trigonal Hf2LiN3 in P-3m1 by GGA-PBEsol → computed band gap 1.87 eV
tetragonal ruthenium diselenide (RuSe2) in P42/mnm by LDA → computed band gap 0.00 eV; vs expt.: RuSe2 (Pa-3): band gap 0.9 eV
tetragonal ClF4NO in I4cm, at a pressure of 1 GPa by HSE06+D3 → computed band gap 3.74 eV
tetragonal calcium tungsten oxide (CaWO4) in I41/a, (100) biaxial strain, ε = +3% by DD-PBE0 → computed band gap 6.40 eV
triclinic C14H14N4O6 in P-1, under uniaxial strain of +1.5% in the [100] direction by HISS → computed band gap 4.26 eV
NiIr2Se4 in C2/m, -2.4% uniaxial strain along [001] by r2SCAN+rVV10 → computed band gap 0.00 eV
monoclinic Al3Si2Y2 in C2/m by r2SCAN+rVV10 → computed band gap 0.00 eV
trigonal MoSe2Te4W2 in P3m1 by HSE → computed band gap 0.63 eV